{"formula": "atomic Al adsorbed on Al-terminated θ-CuAl2(001) precovered with 8.2 F per nm²", "case": "1.83 nm² cell", "xc": "rev-vdW-DF2", "remark": "the surface itself rearranges; may include a further rebuilding of the surface", "work function change upon adsorption, ΔΦ [eV]": -0.24, "highest harmonic vibrational frequency of the adsorbate [1/cm]": 357}
{"formula": "SiH(NMe2)3 adsorbed on bare Al(111)", "case": "molecular adsorption, coverage 0.91 nm⁻²", "xc": "r²SCAN+rVV10", "adsorption-induced work function change [eV]": -0.73}